DFT-LDA gives bcc In(111) (d_slab = 4.3 Å) (remark: doubtful) a N(E) within ~0.2 eV of EF of 0.384 states/eV per atom.
GGA-PBE predicts that intermetallic WMo₂Ni₂(100) (C2/m, #12) (d_slab = 15.9 Å) has an average nearest-neighbour interatomic distance of 2.575 Å, a slab thickness between the outermost nuclei of 14.49 Å and a shortest interatomic distance of 2.522 Å.
rigid-ion Morse (force field) predicts that Sn₄Si₃GeO₁₆ (Immm, #71) has an average volume per atom of 10.2 Å³/atom.
PBE+D3 predicts that Bi₂Sb₄Se₆Te₃ (C2/m, #12) (remark: doubtful: it includes the strain energy of another functional's geometry) has an E_f of -0.21 eV per atom.
GGA-PBE predicts that ordered AlAs₀.₅Sb₀.₅(11-20) (R3m, #160) (d_slab = 6.3 Å) (remark: doubtful: the gap is so narrow that the bands may be crossed or inverted) has a calculated bandgap of 0.13 eV.
DFT-LDA predicts that intermetallic AgInSn (P3m1, #156) (remark: doubtful: it includes the strain energy of another functional's geometry) has an E_f of 0.05 eV per atom.
HSEsol predicts that a neutral Li monovacancy (V_Li) (site 1 of 2) in lithium tantalum niobium sulfide (Li₂TaNbS₆) (R3, #146) (30-site supercell) (remark: doubtful) has a calculated largest energy gap near the Fermi level of 1.306 eV, a total spin magnetic moment of the cell of 0.000 μB and a maximum local spin moment of 0.073 μB.
GGA-PBEsol gives a La atom occupying a Sr lattice site (La_Sr) in cubic SrTiO₃ (site fraction 1/8) a lattice parameter along the a axis of 3.897 Å, an average distance from the dopant site to its 12 nearest neighbors of 2.707 Å and a lattice volume change on a per-atom basis of 0.122 %.
GGA-PBEsol gives hexagonal close-packed Ag(0001) (d_slab = 21.1 Å) an average nearest-neighbour interatomic distance of 2.861 Å, a slab thickness between the outermost nuclei of 18.68 Å and a shortest interatomic distance of 2.858 Å.
GGA-PBEsol gives the (100) surface of RbMoRuAs2 (I-4m2) (3.9 Å film) an electron work function of 4.12 eV.
DFT-LDA gives Bi substituting for Si in TaSiC2 (P3m1) (1 in 9) a N(E) within ~0.4 eV of EF of 0.348 states/eV per atom.
GGA-PBEsol gives an Al atom occupying an As lattice site (Al_As) in NbSiAs (P4/nmm, #129) (site fraction 1/8) a N(E) within ~0.4 eV of EF of 0.258 states/eV per atom.
GGA-PBE predicts that the (110) surface of BeZnO2 (I-42d) (4.6 Å film) has an average nearest-neighbour interatomic distance of 1.652 Å, a slab thickness between the outermost nuclei of 3.366 Å and a shortest interatomic distance of 1.540 Å.
r²SCAN predicts that CrMo₃C₂N₂(11-20) (P-6m2, #187) (d_slab = 5.6 Å) (remark: doubtful) has an electron work function of 4.10 eV.
GGA-PBEsol gives the (010) face of hafnium zirconium titanium nitride (HfZrTiN₃) (Imm2, #44) (d_slab = 8.9 Å) an electron work function of 2.40 eV.
GGA-PBEsol predicts that ordered Sn₀.₅Ge₀.₅O₂(010) (Cmmm, #65) (d_slab = 13.1 Å) has an average nearest-neighbour interatomic distance of 1.933 Å, a slab thickness between the outermost nuclei of 12.47 Å and a shortest interatomic distance of 1.850 Å.
HSE06@PBE predicts that a sheet of Al2SeS (R3m) (2 layers) has a calculated bandgap of 2.43 eV.
GGA-PBEsol predicts that the (001) face of tantalum tungsten silicide (Ta₂WSi₆) (C222, #21) (d_slab = 19.6 Å) has an electron work function of 4.11 eV.
r2SCAN+D3(BJ) predicts that a free-standing 2D crystal of Sb₂SSeTe (R3m, #160) (thickness 1 layer) has a calculated lowest direct bandgap of 1.174 eV.
GGA-PBE predicts that Sr₅SbP₂O₁₂ (P2/m, #10) (remark: doubtful: the cell and its end members may not have kept one structure) has a mixing enthalpy with respect to P-1 Sr₅Sb₃O₁₂ and P-1 Sr₅P₃O₁₂ of -46.66 meV per atom.
MACE-MPA-0+D3(BJ) (machine-learned potential) predicts that Mg₂Cd₄SeTe₅ (Cm, #8) has an E_f of -0.55 eV per atom.
PBE0@PBE gives a film, in (100) orientation, of tin oxide (SnO₂) (~7 Å thick) a calculated lowest direct bandgap of 3.843 eV.
rev-vdW-DF2 gives a free-standing 2D crystal of ordered Sn₀.₅Ge₀.₅Se (P2₁/m, #11) (thickness 1 layer) an average nearest-neighbour interatomic distance of 2.632 Å, a vertical distance between the top and bottom atoms of 8.425 Å, a lattice parameter along the a axis of 4.059 Å and a lattice parameter b of 4.435 Å.
GGA-PBEsol predicts that hcp Cd(10-10) (d_slab = 10.2 Å) has a surface energy of 0.50 J m⁻². Measurements on Cd (phase not stated) find a mean surface energy of 0.675 J/m² (563 to 573 K).